hexagonal CdTe, -0.8% biaxial strain parallel to (10-10) / DFT-PBEsol / average electron effective mass 0.06 m₀; vs experimental value: unstrained CdTe (F-43m): electron mass 0.11 m_e (298 K)
Na2CuCl3 [I4/mmm] / DFT-PBEsol / average electron effective mass 0.36 m₀
GaIn2SSe2 [P3m1, #156], at 0.5 gigapascals / rev-vdW-DF2 / average electron effective mass 0.07 m₀
F7PPb [P-1, #2] / DFT (LDA) / average electron effective mass 1.30 m₀
GaHg2NaS4 [I-42m, #121], +1.5% biaxial strain parallel to (001) / DFT (r2SCAN) / average electron effective mass 0.14 m₀
AlAuSe2 [I-42d, #122] / hybrid DFT (HSE06) / average electron effective mass 0.11 m₀
C10H6B2F4N4 [C2/m, #12] / HSE06+D3 / average electron effective mass 3.13 m₀
SeSn [P21/m, #11], uniaxial [100] strain of -2% / HISS+SOC / average electron effective mass 0.22 m₀
AgCsF6 [R-3, #148] / r2SCAN+rVV10+SOC (remark: doubtful) / average electron effective mass 3.75 m₀
HgB2GeO6 [R-3] / HLE16 / average electron effective mass 0.54 m₀
Rb2InBiBr6 [R3] / DFT (r2SCAN) / average electron effective mass 0.43 m₀
AuC2Cs [P42/mmc, #131] / BLYP+D3(BJ) / average electron effective mass 0.34 m₀
Au2CaGeS2Se2 [C2, #5] / TASK (remark: doubtful) / average electron effective mass 0.37 m₀
Al6InSb7 [R3, #146] / DFT-PBEsol (remark: doubtful) / average electron effective mass 0.16 m₀
Ruddlesden-Popper Sr2SnO4 [I4/mmm], at 3 GPa / DFT (r2SCAN) / average electron effective mass 0.37 m₀
Ag2SSe3SiZn [Cm, #8] / DFT (r2SCAN) / average electron effective mass 0.16 m₀
Ag2BaHfSe4 [I222, #23] / DFT (LDA) (remark: doubtful) / average electron effective mass 0.50 m₀
HfSnO4 [P-3m1] / DFT (LDA) / average electron effective mass 0.44 m₀
MgSSe4Zn4 [R3m, #160], -0.75% biaxial strain parallel to (10-10) / DFT-PBEsol / average electron effective mass 0.12 m₀
CdGeMn2O6 [R3, #146] / DFT-PBEsol (remark: doubtful) / average electron effective mass 1.09 m₀
MgO3Ti [P4mm, #99], cell parameters taken from MgHfO3 / DFT-PBEsol (remark: doubtful) / average electron effective mass 0.94 m₀
F2H2OV2 [C2/c, #15] / hybrid DFT (HSE06) (remark: doubtful) / average electron effective mass 2.83 m₀
BiLi9Sb2 [Immm, #71], +0.75% biaxial strain parallel to (001) / GLLB-SC (remark: doubtful) / average electron effective mass 0.35 m₀
C16H10CdN4O2 [P-1, #2] / TASK (remark: doubtful) / average electron effective mass 9.09 m₀
BiNa2S2ScSe2 [P2/m, #10], +1.5% biaxial strain parallel to (001) / DFT-PBEsol (remark: doubtful) / average electron effective mass 0.76 m₀
KS3 [C2, #5] / hybrid DFT (HSE06) / average electron effective mass 1.47 m₀
Br2Yb [P-3m1, #164] / DFT (LDA) / average electron effective mass 0.28 m₀
36H-SiC [P3m1], +4.5% shear strain between [0001] and [11-20] / DFT (r2SCAN) / average electron effective mass 0.53 m₀; vs experimental value: unstrained SiC (α, P63mc): electron mass 0.6 m_e (averaged effective mass)
Rb2AgRhF6 [Fm-3m] / TASK / average electron effective mass 1.10 m₀
CdMgS2 [P3m1, #156], -1% biaxial strain parallel to (10-10) / MS1 / average electron effective mass 0.23 m₀
Ga2STe [R3m, #160], uniaxial [1-100] strain of -2% / r2SCAN+D3(BJ) / average electron effective mass 0.20 m₀
BaLa2Nb2O9 [I4/mmm], +1% uniaxial strain along [100], other dimensions held / DFT (r2SCAN) / average electron effective mass 0.46 m₀